Calculations on Fr2CsAuF6 (space group Fm-3m) with DFT (r2SCAN) yield a density ρ of 6.348 g/cm^3, a mean NN distance of 2.457 Å, a lattice parameter along the a axis of 9.765 Å and an average of the 6 shortest interatomic distances from the Au site of 2.125 Å.
With r2SCAN+D3(BJ), we obtain for SnPt2S2Se4 (space group C2/m) a density ρ of 7.437 g/cm^3, a mean NN distance of 2.464 Å, a lattice parameter along the a axis of 12.96 Å, a lattice constant b of 3.707 Å, a c of 8.428 Å and an interaxial angle β in the conventional cell of 101.4 °.
Calculations on Co2TaSi3 (space group P-4m2) with DFT (r2SCAN) yield a density ρ of 7.670 g/cm^3, a mean NN distance of 2.374 Å, a lattice parameter along the a axis of 3.850 Å, a c of 5.596 Å and an average of the 4 shortest interatomic distances from the Ta site of 2.397 Å.
Calculations on VNbSiGe (space group Pmm2) with DFT (PBEsol) yield a density ρ of 6.830 g/cm^3, a mean NN distance of 2.594 Å, a lattice parameter along the a axis of 3.088 Å, a lattice constant b of 3.988 Å, a c of 4.829 Å and an average of the 12 shortest interatomic distances from the V site of 2.763 Å.
With DFT (r2SCAN), we obtain for ZrFe4Pd (space group F-43m) a density ρ of 8.381 g/cm^3, a mean NN distance of 2.592 Å, a lattice parameter along the a axis of 6.936 Å and an average of the 16 shortest interatomic distances from the Zr site of 2.908 Å.
With DFT (r2SCAN), we obtain for Rb2KPdCl4F2 (space group C2/m) a density ρ of 3.228 g/cm^3, a mean NN distance of 2.421 Å, a lattice parameter along the a axis of 8.654 Å, a lattice constant b of 11.10 Å, a c of 6.461 Å and an interaxial angle β in the conventional cell of 124.6 °.
With DFT (r2SCAN), we obtain for tungsten phosphide (space group P63/mmc) (starting model isostructural with NiAs) a density ρ of 12.35 g/cm^3, a mean NN distance of 2.458 Å, a lattice parameter along the a axis of 3.222 Å, a c of 6.426 Å and a d_min(W–any atom) of 2.458 Å. In the lab, WP (MnP-type, Pnma) shows a density of 12.3 g/cm³.
Calculations on Ba3SrN4Cl2 (space group P1) with DFT (r2SCAN) yield a density ρ of 4.582 g/cm^3, a mean NN distance of 2.150 Å, a lattice parameter along the a axis of 4.273 Å, a lattice constant b of 7.075 Å, a c of 7.961 Å and a mean Sr–neighbor distance (5 nearest neighbors) of 2.665 Å.
Calculations on HfTiGaC (space group P-3m1) with DFT (r2SCAN) yield a density ρ of 8.544 g/cm^3, a mean NN distance of 2.351 Å, a lattice parameter along the a axis of 3.184 Å, a c of 13.64 Å and an average of the 3 shortest interatomic distances from the Ti site of 2.149 Å.
With DFT (r2SCAN), we obtain for Ni2In-type Mg2Sn (space group P63/mmc) a density ρ of 3.929 g/cm^3, a mean NN distance of 3.123 Å, a lattice parameter along the a axis of 3.316 Å, a c of 14.85 Å and an average of the 12 shortest interatomic distances from the Sn site of 3.220 Å. When Mg2Sn (antifluorite, Fm-3m) is measured, the density is 3.53 g/cm³.
Calculations on CdZnI3Br (space group P1) with rVV10 yield a density ρ of 4.668 g/cm^3, a mean NN distance of 2.619 Å, a lattice parameter along the a axis of 5.678 Å, a lattice constant b of 6.859 Å, a c of 7.265 Å and an average of the 4 shortest interatomic distances from the Cd site of 2.809 Å.
Calculations on Cu3Ge (space group Pm-3m) with DFT (r2SCAN) yield a density ρ of 8.826 g/cm^3, a mean NN distance of 2.597 Å, a lattice parameter along the a axis of 3.672 Å and an avg. 1NN shell distance (Cu site) of 2.653 Å.
With DFT (r2SCAN), we obtain for TiAgGa (space group P4/nmm) a density ρ of 7.612 g/cm^3, a mean NN distance of 2.788 Å, a lattice parameter along the a axis of 2.880 Å, a c of 11.86 Å and an average of the 9 shortest interatomic distances from the Ti site of 2.841 Å.
With DFT (r2SCAN), we obtain for fcc platinum (+0.5% equibiaxial strain in (110)) a density ρ of 21.11 g/cm^3, a mean NN distance of 2.768 Å, a shortest bond length from Pt to its first coordination sphere of 2.768 Å, a maximum distance from Pt to its first-shell neighbors of 2.800 Å and an out-of-plane strain ε⊥ for the (110) orientation of -0.633 %. Measurements on unstrained Pt (fcc, Fm-3m) find a density of 21.4 g/cm³ (293 K).
Calculations on CaLaAg4 (space group Imm2) with DFT (r2SCAN) yield a density ρ of 7.104 g/cm^3, a mean NN distance of 2.923 Å, a lattice parameter along the a axis of 4.759 Å, a lattice constant b of 7.390 Å, a c of 8.114 Å and an average of the 10 shortest interatomic distances from the Ag site of 3.122 Å.
With DFT (r2SCAN), we obtain for CdHgZn2S4 (space group Amm2) a density ρ of 5.292 g/cm^3, a mean NN distance of 2.399 Å, a lattice parameter along the a axis of 3.960 Å, a lattice constant b of 7.913 Å, a c of 11.46 Å and an average of the 4 shortest interatomic distances from the S site of 2.446 Å.
Calculations on Na2SnTeO6 (space group R-3) with hybrid DFT (HSE06) yield a density ρ of 5.606 g/cm^3, a mean NN distance of 2.001 Å, a lattice parameter along the a axis of 5.458 Å, a c of 13.38 Å and an average of the 6 shortest interatomic distances from the Sn site of 2.048 Å.
With hybrid DFT (HSE06), we obtain for Li3VS3Se (space group R3m) a density ρ of 1.896 g/cm^3, a mean NN distance of 2.267 Å, a lattice parameter along the a axis of 8.604 Å, a c of 10.12 Å and a mean Li–neighbor distance (6 nearest neighbors) of 2.661 Å.
Calculations on Y4SeS3Cl4 (space group Fmm2) with HSE06+D3 yield a density ρ of 3.361 g/cm^3, a mean NN distance of 2.682 Å, a lattice parameter along the a axis of 8.005 Å, a lattice constant b of 10.81 Å, a c of 15.36 Å and a mean S–neighbor distance (4 nearest neighbors) of 2.731 Å.
With r2SCAN+D3(BJ), we obtain for BiIn2LaTe6 (space group Cm) a density ρ of 6.399 g/cm^3, a mean NN distance of 2.956 Å, a lattice parameter along the a axis of 21.50 Å, a lattice constant b of 4.324 Å, a c of 7.629 Å and an interaxial angle β in the conventional cell of 100.5 °.
With HSE06+D3, we obtain for Mg4Cl3FAt4 (space group I-42m) a density ρ of 5.297 g/cm^3, a mean NN distance of 2.604 Å, a lattice parameter along the a axis of 5.946 Å, a c of 18.84 Å and an average of the 4 shortest interatomic distances from the Mg site of 2.523 Å.
Calculations on K2LiAlH6 (space group Fm-3m) (+1.6% biaxial strain in the (001) plane) with DFT (r2SCAN) yield a density ρ of 1.638 g/cm^3, a mean NN distance of 2.003 Å, a shortest bond length from Li to its first coordination sphere of 2.064 Å, a maximum distance from Li to its first-shell neighbors of 2.170 Å and an out-of-plane strain ε⊥ for the (001) orientation of -1.282 %. Measurements on unstrained K2LiAlH6 (R-3m) find a density of 1.571 g/cm³.
Calculations on aluminum sulfide (space group R-3) with DFT (r2SCAN) yield a density ρ of 2.833 g/cm^3, a mean NN distance of 2.380 Å, a lattice parameter along the a axis of 5.995 Å, a c of 16.97 Å and a d_min(Al–any atom) of 2.372 Å. When Al2S3 (wurtzite, P63mc) is measured, the density is 2.55 g/cm³.
With DFT (r2SCAN), we obtain for LaAu2AgGa2 (space group P-3m1) a density ρ of 10.50 g/cm^3, a mean NN distance of 2.758 Å, a lattice parameter along the a axis of 4.465 Å, a c of 7.143 Å and an average of the 14 shortest interatomic distances from the La site of 3.382 Å.